compound & space group & functional & remark & result & experiment \\
\hline
Sc3CBi & Cmcm, No. 63 & r2SCAN & - & L* value 70; a* -1; color parameter b* -1; chroma (C*ab) 2 & - \\
SrZnSbH & P4/nmm, No. 129 & r2SCAN & - & main component Vzz of the EFG tensor at H -0.08 ×10²¹ V/m²; asymmetry parameter of the electric field gradient at H 0.00; abs(CQ) for H 0.0052 MHz; highest nuclear quadrupole resonance frequency of hydrogen 0.0039 MHz & - \\
RaYb2Mn2O7 & I4/mmm, No. 139 & r²SCAN+U & - & net spin moment 0.0 Bohr magnetons per atom & - \\
Ni2PtCu & I4/mmm, No. 139 & r2SCAN & - & main component Vzz of the EFG tensor at Ni -0.53 ×10²¹ V/m²; asymmetry parameter of the electric field gradient at Ni 0.00; abs(CQ) for Ni 2.08 MHz; highest nuclear quadrupole resonance frequency of nickel 1.04 MHz; main component Vzz of the EFG tensor at Cu 2.78 ×10²¹ V/m²; asymmetry parameter of the electric field gradient at Cu 0.00 & - \\
AgZnF3 & P4/mbm & r2SCAN & - & c-axis hole effective mass 1.8 m_e & - \\
YPt2In3 & P6/mmm & r2SCAN & - & g(EF) 0.37 per eV per atom & - \\
GdBiCr2O8 & Imm2, No. 44 & r²SCAN+U & - & closest Cr–O contact distance 1.66 Å; closest Bi–O contact distance 2.31 Å; closest Gd–O contact distance 2.35 Å & - \\
Y4Au3Ga & Pmm2, No. 25 & r2SCAN & - & average QTAIM atomic volume of Y 16.5 Å³; average QTAIM atomic volume of Au 32.0 Å³; average QTAIM atomic volume of Ga 28.7 Å³ & - \\
Mn2Fe3W(PO4)6 & R3, No. 146 & r²SCAN+U & - & average partial charge on manganese by Bader partitioning 1.64 e; average partial charge on iron by Bader partitioning 2.07 e; average partial charge on tungsten by Bader partitioning 3.00 e; average partial charge on phosphorus by Bader partitioning 3.90 e; average partial charge on oxygen by Bader partitioning -1.50 e & - \\
MgAg5In2 & I4/mmm, No. 139 & r2SCAN & - & Drude plasma frequency 7.69 eV; rms Fermi velocity ⟨v_F²⟩^(1/2) 12.6 ×10⁵ m/s; ρλ 10.8 ×10⁻¹⁶ Ω m²; lowest Drude plasma frequency 7.58 eV; maximum plasma frequency 7.91 eV; product of bulk resistivity and mean free path (ρ0λ) along the optimal axis 10.2 ×10⁻¹⁶ Ω m² & - \\
CaNi3Zn2 & P6/mmm & r2SCAN & metallic, and in good metals electrons carry most of the heat & PBEsol Wiedemann-Franz electronic thermal conductivity κel at 300 K 67 W m-1 K-1; Pugh ratio (K/G) 1.94; longitudinal sound velocity vL 5.41 km s⁻¹; shear wave velocity 2.99 km s⁻¹; mean acoustic wave velocity 3.33 km s⁻¹; T_Debye 406 K; minimum lattice thermal conductivity 1.1 W m-1 K-1 & - \\
Li2O & Fm-3m & r2SCAN & - & bulk elastic modulus 87 GPa & bulk modulus = 89 GPa (room temperature or extrapolated to static limit) \\